Simulation summary

| Formula | Symmetry | System | Theory | net spin moment [μB per atom] |
|---|---|---|---|---|
| V3SnO8 | P2 | +1.5% biaxial strain in the (100) plane | DFT-PBEsol | 0.25 |
| TaMnCu6 | P4/mmm | on the lattice of TaMnNi6 | DFT-PBEsol | 0.43 |
| D019 Fe3Ga | - | spins parallel | PBEsol+SOC | 1.58 |
| Co2NiAl | Fm-3m | -1.6% uniaxial strain along [111] | SCAN | 0.75 |
| Pd3RhNi | Cm | - | DFT (LDA) | 0.32 |
| Fe4CoPd2Ni | P4/mmm | - | OFR2 | 1.73 |
| RuCo2NiAl4 | P4/mmm | +2.4% biaxial strain in the (100) plane | HSE03 | 0.21 |
| Fe5Co2Ni | I4/mmm | +2% biaxial strain in the (001) plane | BEEF-vdW | 2.19 |
| Co3NiAl2 | Cm | +0.8% biaxial strain in the (100) plane | DFT-HSE06 | 0.97 |
| RbCrSe2O8 | P-3 | on the lattice of RbCrS2O8 | vdW-DF2 | 0.25 |
| KRuO3 | P21/c | -0.5% biaxial strain in the (001) plane | DFT-r2SCAN | 0.20 |
| cubic perovskite CsMnCl3 | - | +3% biaxial strain in the (001) plane | HLE17 | 0.00 |